Calculated properties

Q: What does DFT (r2SCAN) give for the (100) surface of HfCd (P4/nmm)?
A: The energy of oxygen adsorption with the regularized-restored SCAN (r²SCAN) functional is -3.43 eV.

Q: What does DFT (r2SCAN) give for the (0001) surface of Sc5Hg2B8 (P-3m1) (slab: large)?
A: The energy of oxygen adsorption with the regularized-restored SCAN (r²SCAN) functional is 1.63 eV.

Q: What does DFT (r2SCAN) give for the (010) surface of ScPd5Au4 (Cmmm) (slab: large)?
A: The energy of oxygen adsorption with the regularized-restored SCAN (r²SCAN) functional is 2.79 eV, the ΔE_ads(OOH) at the r²SCAN level is 4.37 eV and the difference in adsorption energy (O minus OOH) at the r2SCAN level is -1.57 eV.

Task: estimate the DFT (r2SCAN) result for a (0001)-oriented hexagonal CsTi8Ta8C8P4Se8 surface (No. 187) (slab: large).
Answer: energy of oxygen adsorption with the regularized-restored SCAN (r²SCAN) functional 2.34 eV

Q: What does DFT (r2SCAN) give for a (111)-oriented gamma-nickel surface?
A: The energy of oxygen adsorption with the regularized-restored SCAN (r²SCAN) functional is 0.04 eV.

Q: What does DFT (r2SCAN) give for a (0001)-oriented hexagonal CoRu7 surface (No. 187)?
A: The energy of oxygen adsorption with the regularized-restored SCAN (r²SCAN) functional is -0.81 eV, the energy of carbon adsorption with the regularized-restored SCAN (r²SCAN) functional is 1.16 eV and the r2SCAN-calculated ΔΔE_ads(C − O) is 1.97 eV.

Q: What does DFT (r2SCAN) give for eta2-CuAl (remark: −1.47 eV and −2.00 eV on other faces)?
A: The energy of oxygen adsorption with the regularized-restored SCAN (r²SCAN) functional is -1.88 eV.

Task: estimate the DFT (r2SCAN) result for a (100)-oriented tetragonal Fe2Ni2N surface (No. 123) (slab: large).
Answer: energy of oxygen adsorption with the regularized-restored SCAN (r²SCAN) functional -1.21 eV

Q: What does DFT (r2SCAN) give for a (010)-oriented monoclinic Fe4Ir3Al surface (No. 11) (slab: large)?
A: The energy of oxygen adsorption with the regularized-restored SCAN (r²SCAN) functional is -0.94 eV.

Task: estimate the DFT (r2SCAN) result for a (10-14)-oriented hexagonal ordered W0.5Mo0.5NiP2 surface (No. 187).
Answer: energy of oxygen adsorption with the regularized-restored SCAN (r²SCAN) functional -0.83 eV and r2SCAN-calculated ΔΔE_ads(C − O) 2.60 eV

Q: What does DFT (r2SCAN) give for a (001)-oriented triclinic CaNi35Zn44 surface (No. 2)?
A: The energy of oxygen adsorption with the regularized-restored SCAN (r²SCAN) functional is -0.83 eV, the energy of carbon adsorption with the regularized-restored SCAN (r²SCAN) functional is 2.68 eV and the r2SCAN-calculated ΔΔE_ads(C − O) is 3.50 eV.

Q: What does DFT (r2SCAN) give for a (0001)-oriented trigonal Ir2Cu3 surface (No. 164) (slab: large)?
A: The energy of oxygen adsorption with the regularized-restored SCAN (r²SCAN) functional is 0.30 eV, the ΔE_ads(CO) at the r²SCAN level is -1.04 eV and the difference in adsorption energy (O minus CO) at the r2SCAN level is 1.34 eV.

Task: estimate the DFT (r2SCAN) result for the (11-2) surface of Ba2Pd3PtTl2In2 (Pm).
Answer: energy of oxygen adsorption with the regularized-restored SCAN (r²SCAN) functional 0.10 eV, ΔE_ads(CO) at the r²SCAN level -1.45 eV and difference in adsorption energy (O minus CO) at the r2SCAN level 1.55 eV

Task: estimate the DFT (r2SCAN) result for a (001)-oriented tetragonal PdPtAu surface (No. 129) (slab: large).
Answer: energy of oxygen adsorption with the regularized-restored SCAN (r²SCAN) functional 2.93 eV, ΔE_ads(OOH) at the r²SCAN level 4.53 eV and difference in adsorption energy (O minus OOH) at the r2SCAN level -1.60 eV

Task: estimate the DFT (r2SCAN) result for a (0001)-oriented trigonal MnNi2Pt3 surface (No. 164).
Answer: energy of oxygen adsorption with the regularized-restored SCAN (r²SCAN) functional 1.93 eV

Q: What does DFT (r2SCAN) give for orthorhombic ordered Cu2Te2.5S0.5 (No. 59) (slab: large)?
A: The energy of oxygen adsorption with the regularized-restored SCAN (r²SCAN) functional is 1.60 eV, the ΔE_ads(OH) at the r²SCAN level is 0.60 eV and the difference in adsorption energy (O minus OH) at the r2SCAN level is 1.00 eV.